First-principles data

When 2H-AgCoO2 [P63/mmc] (biaxially strained by +1.5% in the (0001) plane) is calculated with PBEsol, the cell length a is 2.885 Å, the c is 12.13 Å, the theoretical density is 7.550 g/cc, the avg. NN distance r_NN is 1.956 Å, the shortest Co–X distance (X in the first shell) is 1.907 Å and the maximum distance from Co to its first-shell neighbors is 1.907 Å.